DFT results

Within r2SCAN+rVV10, a free-standing (110) film of 5 cation layers cut from polar orthorhombic (Pca21) ZrO2 (polar axis c, bare) (remark: not checked against measurements) is found to have a surface stress f along the 5.08 Å cell axis (f > 0 for tension) of -1.65 N/m, a tension-positive surface stress at right angles to the cell's 5.08 Å side of 3.34 N/m and a magnitude of the surface stress fxy (x along the 5.08 Å cell edge) of 0.69 N/m.